tetragonal intermetallic Fe$_{2}$Co$_{3}$Pt (space group No. 99) was studied in DFT-r2SCAN, where its magnetic moment equals 2.02 μB/atom.
tetragonal MnBeZn$_{2}$O$_{4}$ (manganese beryllium zinc oxide) (space group No. 121) (same cell size and shape as MgBeZn$_{2}$O$_{4}$) was studied in WC, where its magnetic moment equals 0.62 μB/atom.